r2SCAN+rVV10 run on ZnPdCoO₄ in Imma, No. 74, Al on the Zn site (Al(Zn)), 1/4 substitution (remark: doubtful: the run may have ended in a false, metastable or unconverged electronic or spin state) finished: density of states within about 0.4 eV of the Fermi level = 0.445 states/eV per atom, spin polarisation near the Fermi level = -17.49 %, net spin moment of the cell = 8.08 μB
DFT-PBEsol run on LaMgSi₂ in I4₁/amd, No. 141, (110) face, 7.6 Å thick film finished: work function = 3.69 eV
DFT-PBEsol run on Sn₃Co₂Y₃ in C2/m, No. 12, (010) face, 8.6 Å thick film finished: work function = 4.24 eV
r2SCAN+SOC run on Pd2Ag7 in P-31m, (10-10) surface, 12.8 Å film finished: computed band gap = 0.00 eV
DFT-PBEsol run on NbNaCs₂OF₅ in I4mm, No. 107, neutral Na self-interstitial (Naᵢ), supercell size: 30 atoms, reference: pure elements finished: formation energy = 1.90 eV
DFT-HSE06 run on Pt₂BaAs₂ in I4/mmm, No. 139, Ge on the As site (Ge(As)), 1/10 substitution finished: density of states within about 0.4 eV of the Fermi level = 0.370 states/eV per atom
vdW-DF run on Li2ZnSnSe4 in Pc, Pb substituting for Li (site 1 of 2), 1 in 8 (remark: doubtful: it includes the strain energy of another functional's geometry) finished: substitution energy = 2.20 eV
r2SCAN+SOC run on InCuAgAu₂ in R3m, No. 160 (remark: doubtful: it includes the strain energy of another functional's geometry) finished: formation energy = 0.07 eV per atom
DFT-HSE06 run on RuCoSrGe₂ in I4̄m2, No. 119, neutral Ru self-interstitial (Ruᵢ), 25-site supercell finished: density of states within about 0.4 eV of the Fermi level = 0.395 states/eV per atom
DFT-r2SCAN run on TiHf₅C₂N₄ in P3̄m1, No. 164, neutral Hf vacancy defect (v(Hf)) (site 1 of 3), supercell size: 36 atoms, reference: pure elements finished: formation energy = 4.98 eV
HSE06+D3(BJ) run on In₄Se₃S in Pmm2, No. 25, neutral Li in an interstitial position (Liᵢ), supercell size: 32 atoms, reference: pure elements (remark: doubtful: it includes the strain energy of another functional's geometry) finished: formation energy = -0.55 eV
DFT-r2SCAN run on β′-molybdenum trioxide, Zn on the Mo site (Zn(Mo)) (site 2 of 2), 1/8 substitution finished: computed widest gap near the Fermi level = 0.498 eV, computed gap between filled and empty levels = 0.498 eV [expt.: undoped MoO3 (Pnma): band gap = 2.9 eV (direct)]